{"formula": "ScSi(010)/Si(001) contact with B dopant atoms on interfacial Si sites", "case": "1.69 × 10¹⁴ atoms per square centimeter", "xc": "r²SCAN", "remark": "another sort of site lies lower; a nearly equal site gives another shift; a lone dopant may differ; an idealized interface; this method failed its lab check", "E(Si site, interior of Si) − E(main interface site) [eV]": 1.01, "substitutional impurity energy in the seventh atomic plane of silicon, referenced to the principal interface site [eV]": 0.66, "ΔE (substituting for Si in Si atomic layer 3, relative to the main interface site) [eV]": 0.10, "site energy when replacing a host atom in the second silicon atomic layer, with the main interface site taken as zero [eV]": 0.00, "relative energy E_rel on a lattice site in the 1st atomic plane of Si (main interface site taken as zero) [eV]": 0.84, "ΔE (interstitial in ScSi interior minus main interface site) [eV]": 1.22}